Co5Cu3 in R-3m, No. 166 by DFT-LDA → electronic density of states near the Fermi level (within about 0.2 eV) 1.122 states/eV per atom, spin polarization near the Fermi level -71.10 %, maximum spin magnetic moment on a single atom 1.530 μB
Co2PtCu4 in Imm2, on the lattice of Co2PtNi4 by r2SCAN meta-GGA → electronic density of states near the Fermi level (within about 0.2 eV) 0.589 states/eV per atom, spin polarization near the Fermi level -51.76 %, maximum spin magnetic moment on a single atom 1.966 μB